DFT results

Formula  Symmetry  System  Functional  Result
CoRb3H6  Fm-3m  +2.4% biaxial strain in (111), no Poisson relaxation  MS2  energy relative to the unstrained structure 2.718 meV/atom; average in-plane stress (σ_xx + σ_yy)/2 (tensile > 0) 1.217 GPa
Zn4Mg6Se2TeS7  Pm  -  DFT (PBEsol)  electron effective mass 0.19 mₑ